DFT results

r²SCAN predicts that CuIn2WO4 (#129) has an enthalpy of formation of -1.3 eV atom⁻¹. r²SCAN gives Sc2MoFe3 (#194) an enthalpy of formation of 0.0 eV atom⁻¹.